Calculations on RbZnBe3F9 (P-6c2) with r²SCAN yield an electron effective mass m* of 0.63 m_0.

With r²SCAN, we obtain for Mn1 Rh2 W1 (I4/mmm) a density of states at the Fermi level of 0.51 per eV per atom.